Formula, Symmetry, Case, Theory, "Band gap of the bands used, in HSE06 with spin-orbit coupling, negative for an overlap [eV]"
Pb2Bi2O2S3, C2/m, "temperature: 900, bands: hse06, doping: 19", r2SCAN's bands fitted to HSE06's (with spin-orbit coupling), 1.31
SrLa2O4, Fd-3m, "temperature: 900, bands: hse06, doping: 21", r2SCAN's bands fitted to HSE06's (with spin-orbit coupling), 5.11
Ga4SnSb2Se, I-42m, "temperature: 600, bands: hse06, doping: 19", r2SCAN's bands fitted to HSE06's (with spin-orbit coupling), 0.58
Cd5OS4, I-4m2, "temperature: 900, bands: hse06, doping: 19", r2SCAN's bands fitted to HSE06's (with spin-orbit coupling), 1.70
Cd4ZnS5, R3m, -, r2SCAN's bands fitted to HSE06's (with spin-orbit coupling), 2.22
Y2O2(O2), C2/m, -, r2SCAN's bands fitted to HSE06's (with spin-orbit coupling), 5.74
ZnAs (zinc monoarsenide), Pbca, "temperature: 600, bands: hse06, doping: 19", r2SCAN's bands fitted to HSE06's (with spin-orbit coupling), 0.91
CdZnGe2P4, I-4, "temperature: 600, bands: hse06, doping: 20", r2SCAN's bands fitted to HSE06's (with spin-orbit coupling), 1.85
PbSnTe2, R-3m, "temperature: 600, bands: hse06, doping: 19", r2SCAN's bands fitted to HSE06's (with spin-orbit coupling), 0.06
BiSb3Te6, R3m, "temperature: 900, bands: hse06, doping: 19", r2SCAN's bands fitted to HSE06's (with spin-orbit coupling), 0.12
Sr4ZrN4, P-1, "temperature: 600, bands: hse06, doping: 19", r2SCAN's bands fitted to HSE06's (with spin-orbit coupling), 1.76
Bi2MgTe4, R-3m, "temperature: 900, bands: hse06, doping: 20", r2SCAN's bands fitted to HSE06's (with spin-orbit coupling), 0.19